Computed values

Calculations on the reaction Ti(CH3)2Cp2(g) + 11 AlH3(N(CH3)3)(g) → Al3Ti(s) + AlCp(g) + 7 AlH2(CH3)(g) + 11 N(CH3)3(g) + 9/2 H2(g) with ωB97M(2) with measured sublimation enthalpies and rev-vdW-DF2's formation energy of the solid (remark: the same calculation in ωB97M-V missed its lab check) yield an enthalpy change of the reaction at 298 K of 5.82 eV.

With CCSD(T) with measured sublimation enthalpies and rev-vdW-DF2's formation energy of the solid, we obtain for the net deposition reaction MoI4 (g) + 2 SiH4 (g) -> MoSi2 (s) + 4 H2 (g) + 2 I2 (g) an enthalpy change of the reaction at 298 K of -1.53 eV.

With ωB97M(2) with measured sublimation enthalpies and rev-vdW-DF2's formation energy of the solid, we obtain for the reaction 2 NiCp2(g) + 3 Al(C2H5)3(g) → Ni2Al3(s) + 4 CpH(g) + 9 C2H4(g) + 5/2 H2(g) (remark: the same calculation in ωB97M-V missed its lab check) an enthalpy change of the reaction at 298 K of 4.78 eV.

With ωB97M(2) with measured sublimation enthalpies and rev-vdW-DF2's formation energy of the solid, we obtain for the reaction Ti(C6H6)2(g) + 2/3 Si3H8(g) → TiSi2(s) + C6H6(g) + 3 C2H2(g) + 8/3 H2(g) (remark: the same calculation in ωB97M-V missed its lab check) an enthalpy change of the reaction at 298 K of 4.12 eV.

Calculations on the reaction 1/2 [Cu(iPr-amd)]2(g) + [Al(CH3)2Cl]2(g) → Cu(s) + Al(iPr-amd)Cl2(g) + Al(CH3)3(g) + CH3(g) (iPr-amd: N,N'-diisopropylacetamidinate) with ωB97M(2) with measured sublimation enthalpies (remark: the same calculation in ωB97M-V missed its lab check) yield an enthalpy change of the reaction at 298 K of 1.38 eV.

With ωB97M-V with measured sublimation enthalpies and rev-vdW-DF2's formation energy of the solid, we obtain for the reaction 5 Mo(N(CH3)2)4(g) + Si3H8(g) → Mo5Si3(s) + 14 HN(CH3)2(g) + 6 CH3NCH2(g) (remark: this method missed its lab check) an enthalpy change of the reaction at 298 K of -9.58 eV.

With ωB97M-V with measured sublimation enthalpies, we obtain for the reaction W(C6H6)2(g) + 3 NH3(g) → W(s) + 9/2 C2H4(g) + 3 HCN(g) (remark: this method missed its lab check) an enthalpy change of the reaction at 298 K of 3.72 eV.

With ωB97M(2) with measured sublimation enthalpies and rev-vdW-DF2's formation energy of the solid, we obtain for the reaction Cu(hfac)(vtms)(g) + 2 Al(CH3)3(g) → CuAl2(s) + vtms(g) + 11/16 CF2CCHCCF(g) + 63/16 CH3F(g) + 2 CO(g) + 13/8 CH4(g) (hfac: hexafluoroacetylacetonate, vtms: vinyltrimethylsilane, SiC5H12) (remark: the same calculation in ωB97M-V missed its lab check) an enthalpy change of the reaction at 298 K of 4.37 eV.

With ωB97M(2) with measured sublimation enthalpies and rev-vdW-DF2's formation energy of the solid, we obtain for the reaction 6 AlH3(N(CH3)3)(g) + RuO4(g) → RuAl6(s) + 6 N(CH3)3(g) + 5 H2(g) + 4 H2O(g) (remark: the same calculation in ωB97M-V missed its lab check) an enthalpy change of the reaction at 298 K of -8.48 eV.

Calculations on the reaction Ru(chd)(CO)3(g) + 3 H2O(g) → Ru(s) + C6H6(g) + 3 CO2(g) + 4 H2(g) (chd: 1,3-cyclohexadiene) with ωB97M-V with measured sublimation enthalpies (remark: this method missed its lab check) yield an enthalpy change of the reaction at 298 K of -0.19 eV.

With ωB97M-V with measured sublimation enthalpies, we obtain for the reaction Ir(C2H4)2Cp(g) + 9/16 N2H4(g) → Ir(s) + 7/8 CpH(g) + 7/4 C2H4(g) + 9/8 HCN(g) + 15/16 H2(g) (remark: this method missed its lab check) an enthalpy change of the reaction at 298 K of 0.89 eV.

With ωB97M-V with measured sublimation enthalpies and rev-vdW-DF2's formation energy of the solid, we obtain for the reaction Rh(CH2CHCH2)3(g) + AlH(CH3)2(g) → RhAl(s) + 11/3 CH3CHCH2(g) (remark: this method missed its lab check) an enthalpy change of the reaction at 298 K of -4.44 eV.

With ωB97M(2) with measured sublimation enthalpies, we obtain for the reaction Rh(hfac)(CO)2(g) + 7/8 O2(g) → Rh(s) + 5/4 CF4(g) + 23/4 CO(g) + HF(g) (hfac: hexafluoroacetylacetonate) (remark: the same calculation in ωB97M-V missed its lab check) an enthalpy change of the reaction at 298 K of -1.83 eV.

With ωB97M(2) with measured sublimation enthalpies, we obtain for the reaction 1/2 [CoCl2]2(g) + SiH4(g) → Co(s) + SiCl2(g) + 2 H2(g) (remark: the same calculation in ωB97M-V missed its lab check) an enthalpy change of the reaction at 298 K of -0.19 eV.

With CCSD(T) with measured sublimation enthalpies and rev-vdW-DF2's formation energy of the solid, we obtain for the reaction 13 Al(CH3CH(CH2)CH3)3(g) + 9/2 [Cu(Me-amd)]2(g) → Cu9Al4(s) + 9 Al(CH3CH(CH2)CH3)2(Me-amd)(g) + 21 CH3C(CH2)CH3(g) + 21/2 H2(g) (Me-amd: N,N'-dimethylacetamidinate) an enthalpy change of the reaction at 298 K of -4.26 eV.

With ωB97M(2) with measured sublimation enthalpies, we obtain for the reaction MoCp(CO)2(NO)(g) + 21/4 O2(g) → Mo(s) + 4 CO2(g) + 3 CO(g) + 1/2 N2(g) + 5/2 H2O(g) (remark: the same calculation in ωB97M-V missed its lab check) an enthalpy change of the reaction at 298 K of -23.00 eV.